Simulation summary

Compound  Symmetry  Case  Method  Remark  Result
aqueous [VO(C6H5O2)(OH)(H2O)2]⁺  -  distorted octahedral, singlet, ligand bound by 1 phenolic O and 1 phenolic OH, protonated at coordinated phenolic O; ligand, in any protonation state: catecholate  ωB97M-V/SMD//B3LYP-D4 with no outer waters  -  HOMO energy -8.606 eV; LUMO energy (may be a diffuse state) -1.383 eV; continuum solvation energy -337.6 kJ/mol; dipole moment (about the center of mass) 12.68 D
amorphous InGaZnO4 with a low mass density of 5.24 g cm⁻³  -  O atom (bonded to 1 In, 1 Ga and 2 Zn; 3.87 Å from the defect) at interstitial H (charge +1; as a hydroxyl; nearest metals Zn at 2.7 Å, Zn at 2.7 Å, Zn at 2.7 Å, Zn at 3.5 Å and In at 3.8 Å)  HSE06 on r²SCAN geometries  such values missed their lab check; a learned potential made the glass; the sign means little, as η is near 1  quadrupole coupling C_Q of ¹⁷O -3.13 MHz
a-Al2O3 between molybdenum (110) contacts  -  mean line of the regular Mo atoms inside the electrode in a stack  LAK ΔSCF on r²SCAN geometries  one small model of the interface; the stack has a lower, rebuilt form  core-level Mo 3d5/2 binding energy (from the Fermi level, calibrated to one measured line) 228.12 eV
N adlayer on the Al-terminated Al3Ta(110) surface  -  1.4 nm² cell  rev-vdW-DF2  not checked against measurements  mean formation energy per adsorbate (0.7 per nm², against N2(g)) -0.85 eV; mean formation energy per adsorbate (2.2 per nm², against N2(g)) -1.00 eV
B2 MgAg  Pm-3m  -  HSE  not checked against measurements  ballistic conductance per area (across the (001) plane) 0.797 ×10¹⁵ S/m²; ballistic conductance per area (across the (110) plane) 0.803 ×10¹⁵ S/m²; ballistic conductance per area (across the (111) plane) 0.855 ×10¹⁵ S/m²; ballistic conductance per area (mean over all planes) 0.817 ×10¹⁵ S/m²
amorphous 3:1:1 indium-gallium-zinc oxide  -  In atom (neighbours O at 2.09, 2.14, 2.16, 2.19 and 2.25 Å; nearest metal In at 3.24 Å; 4.52 Å from the defect) at an O vacancy (charge +1; the missing O was bonded to 1 In and 3 Zn; nearest metals In at 2.1 Å, Zn at 2.2 Å, Zn at 2.5 Å, Zn at 2.7 Å and Zn at 3.3 Å)  LAK on r²SCAN geometries  not checked against measurements; a learned potential made the glass; it may ionize in a larger cell; the isotropic part lacks core polarization; this form is never the stable one in HSE06  isotropic ¹¹⁵In hyperfine coupling 146 MHz; principal ¹¹⁵In hyperfine value (smallest in size) 145 MHz; principal ¹¹⁵In hyperfine value (middle in size) 145 MHz; principal ¹¹⁵In hyperfine value (largest in size) 149 MHz
ordered Ge0.25Si0.75  P-4m2  silver incorporated on the silicon sublattice (Ag_{Si}), an ordered alloy, on the 2g site with 2 Si + 2 Ge neighbours at a mean 2.38 Å  r²SCAN  the spin is unsure  unpaired electrons (charge 0) 1; unpaired electrons (charge -1) 0.0; local moment on the Ag atom (charge 0, in its PAW sphere) 0.11 μB
polar o-phase of HfO2 (Pca2_1) with Sn substituting 6.25% of the cations and 3.12% of the O sites left vacant without charge compensation  -  stress-free, one quasi-random Hf30Sn2O62 cell, single domain, axis 1 the long one and 3 along the polarization as counted from fluorite  r²SCAN  not checked against measurements  piezoelectric constant d33 -1.0 pm/V; piezoelectric constant d31 -4.7 pm/V; piezoelectric constant d32 -2.6 pm/V; piezoelectric constant d15 -4.8 pm/V; piezoelectric constant d24 6.2 pm/V; piezoelectric constant d33,f of a clamped film (along c) -3.06 pm/V
Mg on Cu's site in amorphous Cu50Ta50  -  mean over sites  PBEsol on r²SCAN geometries  not checked against measurements; a learned potential made the glass; only 1 site gave a value; sites were chosen for an easy hop of the host's atom  barrier to hop into a neighbouring Cu vacancy 0.81 eV
AlN(0001) with 75% NH2 and 25% NH3 on the top-layer Al sites  -  Al atom (bonded to 3 C, and to N of the surface) of intact adsorbed AlMe3, coverage 1.00 per nm²  r²SCAN+rVV10  the slab has an unscreened polarization field  shortest bond length Al-C 1.98 Å; longest bond length Al-C 1.99 Å; bond length Al-N (to the surface) 2.09 Å; height above the adsorbate-free surface's top heavy atom 2.2 Å
pristine Cu(111)  -  reaction [C5H7O2]* + HfCp2Cl2 → Cl* + [C5H7O2]Hf(C5H5)2Cl* (HfCp2Cl2 = dichlorobis(cyclopentadienyl)hafnium) at a full inhibitor layer of acetylacetone (enol) (bound by Hacac → C5H7O2* + ½ H2; 2.7 per nm²), 1.48 nm² cell  rev-vdW-DF2//r²SCAN+rVV10  not checked against measurements; a product has no bond to the surface, and might desorb  reaction energy (from the separated reactants to the adsorbed products) -1.36 eV
gas-phase reaction AsH2(NEt2) → AsH2(NHEt) + C2H4  -  -  CCSD(T)//PBE0-D3(BJ)  not checked against measurements  activation enthalpy at 298 K (one step) 267.7 kJ/mol
aqueous cleavage of the Zn-O bond of Zn(OH)(H2O)2-OSn(OH)3 (a cluster model of an oxide of In, Ga, Zn or Sn, such as IGZO or ITO) by water  -  3 further explicit waters, in pure water, hydrolysis  r²SCAN-D4/SMD//B3LYP-D4  this method missed its lab check; the metal has fewer neighbors than in many solids, so may react far more easily than its film; the metal may hold too few waters; ωB97M-V's barriers on metals are below measured ones; forms with a further bridge, which can be much lower, were left out  Gibbs energy barrier at 25 °C (largest rise from the reactants or any minimum reached first) 23.6 kJ/mol; log10 of the Eyring rate per bond in s⁻¹ (25 °C, in pure water) 8.7
pristine (001) facet of C54-type TiSi2  -  surface Ti atom (bonded to 5 Si, and to Cl of the adsorbate; 0.1 Å above the adsorbate-free surface's top heavy atom) beside reacted HCl (split into Cl (on Ti) and H (on Si and Ti)), coverage 0.64 per nm²  PBEsol ΔSCF on r²SCAN+rVV10 geometries  its lab check passed, but had no case like this; the thin slab distorts; the surface is metastable, as it has a lower form; includes a rearrangement of the slab; other products may be lower  core-level Ti 2p3/2 binding-energy shift (relative to the substrate's own line) 0.80 eV
CHCCHCCCHCO* fragmentation step giving CHCCHCCCH* + CO* on an Ru(10-11) slab  -  -  rev-vdW-DF2  this method missed its lab check  activation barrier from the adsorbed reactant 1.03 eV
Si  -  nickel at a substitutional site (Ni_{Si}), charge -2, spin 1, about C3v symmetry, nucleus: Si with 4 Si at 2.33 to 2.36 Å, 3.75 Å from the atom with the most spin, mean of 3 alike  r²SCAN on HSE06 geometries  -  net spin on the atom (in its Voronoi cell) 0.023 electrons
tetragonal WSi2(112) slab with one atom of its terminating Si plane replaced by Al  -  -  RPBE on rescaled rev-vdW-DF2 geometries  the same calculation in rev-vdW-DF2 missed its lab check on pure metals  substitution energy (Al taken from solid Al, Si returned to solid Si) -0.28 eV; segregation energy (from the like site 4.4 Å deep, negative if this site is favored) -0.47 eV
amorphous 2:1:2 indium-gallium-zinc oxide  -  O atom (bonded to 2 Ga and 1 Zn; to 1 In and 2 Ga without the defect; 2.65 Å from the defect) at interstitial H (charge -1; as H on metal; nearest metals Ga at 1.7 Å, Ga at 1.8 Å, In at 2.7 Å, Zn at 3.0 Å and Ga at 3.3 Å)  HSE06 on r²SCAN geometries  such values missed their lab check; a learned potential made the glass; usually not the lowest form at this charge  quadrupole coupling C_Q of ¹⁷O 4.12 MHz
AlMe2Cl adsorbed on Ge(100)-(2×1), with one Cl on each dimer atom  -  coverage 0.78 per nm², intact  ωB97M-V//r²SCAN+rVV10  not checked against measurements; counts from the monomer, though the vapour can be largely dimers; at best metastable, as a reacted form is lower in r2SCAN+rVV10  adsorption energy (negative if bound) -0.71 eV
an O vacancy with added H and F near the interface of amorphous HfO2 on amorphous InGaZn4O7  -  0.6 Å into the amorphous InGaZn4O7 from interface 1  HSE  one site in one model  net spin moment (charge state +1) 1 μB; largest Hirshfeld spin of one atom, on H (charge state +1) 0.25 μB
gaseous WO(NH2)2  -  name: diamidooxotungsten  ωB97X-D3(BJ)  -  zero-point energy 1.471 eV; lowest harmonic wavenumber 160 cm-1; highest harmonic wavenumber 3676 cm-1
Pca2₁ ZrO2 with La on 3.12% and Ta on 3.12% of the cation sites  -  stress-free, one quasi-random Zr30LaTaO64 cell, single domain, axis 1 the long one and 3 along the polarization as counted from fluorite  r²SCAN+rVV10  not checked against measurements  piezoelectric constant e33 -1.82 C/m²; piezoelectric constant e31 -1.93 C/m²; piezoelectric constant e32 -1.91 C/m²; piezoelectric constant e15 -0.27 C/m²; piezoelectric constant e24 0.77 C/m²
NbF5  C2/m  -  r²SCAN+rVV10//rev-vdW-DF2  not checked against measurements; has imaginary modes  harmonic free energy of formation at 200 °C (from solid Nb and F2 gas at 1 bar) -3.035 eV/atom; harmonic free energy of formation at 300 °C (from solid Nb and F2 gas at 1 bar) -2.972 eV/atom; harmonic free energy of formation at 400 °C (from solid Nb and F2 gas at 1 bar) -2.910 eV/atom
SiO2(101) (α-cristobalite, 4.9 single silanols/nm²)  -  band of the O-H stretch of weakly hydrogen-bonded OH bonded to Si (one mode per cell) at the reacting site after the step O-H* + SiMe2(NMe2)2 → O-SiMe(NMe2)2* + CH4, 1.6 nm² cell  r²SCAN+rVV10  such values missed their lab check in r2SCAN+rVV10; the product may have lower forms; rough for a hydrogen-bonded group  anharmonic wavenumber (Morse estimate) 3538 cm-1